A (100)-oriented surface of Mg1 Ni2 Si2 (No. 139) (7.6 Å film) was studied in DFT (r2SCAN), where its mean distance to the nearest neighbour equals 2.339 Å, its distance between the film's outermost nuclei equals 6.133 Å and its shortest distance between two atoms equals 2.220 Å.

A (110)-oriented surface of Ir1 Li4 O4 (No. 87) (10.1 Å film) was studied in hybrid DFT (HSE06) (remark: not the ground state), where its mean distance to the nearest neighbour equals 1.903 Å, its distance between the film's outermost nuclei equals 9.000 Å and its shortest distance between two atoms equals 1.887 Å.